formula; symmetry; system; theory; remark; result
rhombohedral YOF; R-3m; interstitial Cu; hybrid DFT (HSE06); -; "distance between Cu and its nearest neighbor O in the +3 charge state 1.88 Å; distance between Cu and its nearest neighbor O in the +2 charge state 1.89 Å; distance between Cu and its nearest neighbor O in the +1 charge state 1.96 Å"
rutile GeO2; P42/mnm; Cu_Ge center; DFT (r2SCAN); this charge state isn't settled; "distance between Cu and its nearest neighbor O in the +1 charge state 1.89 Å; displacement of Cu from the lattice site in charge state +1 0.00 Å; distance between Cu and its nearest neighbor O in the 0 charge state 1.89 Å; displacement of Cu from the lattice site in charge state 0 0.00 Å; distance between Cu and its nearest neighbor O in the -1 charge state 1.94 Å; displacement of Cu from the lattice site in charge state -1 0.00 Å"
ferroelectric LiNbO3; R3c; Cu on Li's site; DFT (r2SCAN); -; "distance between Cu and its nearest neighbor O in the +4 charge state 1.89 Å; displacement of Cu from the lattice site in charge state +4 0.23 Å; distance between Cu and its nearest neighbor O in the +3 charge state 1.89 Å; displacement of Cu from the lattice site in charge state +3 0.21 Å; distance between Cu and its nearest neighbor O in the +2 charge state 1.99 Å; displacement of Cu from the lattice site in charge state +2 0.17 Å"
tetragonal PbTiO3; P4mm; Cu_i center; DFT (r2SCAN); -; "distance between Cu and its nearest neighbor O in the +3 charge state 1.83 Å; distance between Cu and its nearest neighbor O in the +2 charge state 1.91 Å; distance between Cu and its nearest neighbor O in the +1 charge state 2.04 Å"
ZrO2; P42/nmc; interstitial Cu; DD-RSH-CAM; -; "distance between Cu and its nearest neighbor O in the +3 charge state 1.91 Å; distance between Cu and its nearest neighbor O in the +2 charge state 1.94 Å; distance between Cu and its nearest neighbor O in the +1 charge state 2.09 Å; distance between Cu and its nearest neighbor O in the -1 charge state 2.03 Å"
Pb2ZrTiO6; R3m; interstitial Cu; DFT (r2SCAN); -; "distance between Cu and its nearest neighbor O in the +3 charge state 1.85 Å; distance between Cu and its nearest neighbor O in the +2 charge state 1.96 Å; distance between Cu and its nearest neighbor O in the +1 charge state 1.95 Å; distance between Cu and its nearest neighbor O in the -1 charge state 1.92 Å"
normal spinel MgAl2O4; -; Cu_Mg center; DD-RSH-CAM; -; "distance between Cu and its nearest neighbor O in the -1 charge state 2.04 Å; displacement of Cu from the lattice site in charge state -1 0.01 Å"
HfZrO4; P-1; Cu_i center, alloy with an ordered atomic arrangement; hybrid DFT (HSE06); -; "distance between Cu and its nearest neighbor O in the +3 charge state 1.80 Å; distance between Cu and its nearest neighbor O in the +2 charge state 1.90 Å; distance between Cu and its nearest neighbor O in the +1 charge state 1.90 Å; distance between Cu and its nearest neighbor O in the -1 charge state 1.95 Å"
β-Ga2O3; C2/m; Cu_Ga center, 4i Wyckoff site, 6 O neighbours, mean distance 2.00 Å; hybrid DFT (HSE06); this charge state isn't settled; "distance between Cu and its nearest neighbor O in the +2 charge state 1.93 Å; displacement of Cu from the lattice site in charge state +2 0.14 Å; distance between Cu and its nearest neighbor O in the 0 charge state 1.94 Å; displacement of Cu from the lattice site in charge state 0 0.05 Å; distance between Cu and its nearest neighbor O in the -1 charge state 1.95 Å; displacement of Cu from the lattice site in charge state -1 0.02 Å"
alpha-SnO; -; Cu_Sn center; r²SCAN+rVV10; -; "distance between Cu and its nearest neighbor O in the 0 charge state 1.99 Å; displacement of Cu from the lattice site in charge state 0 0.77 Å"